Calculated properties

Zn5SeTe4 in I-4 was studied in DFT (PBEsol) (remark: doubtful), where its ε_s equals 11.4.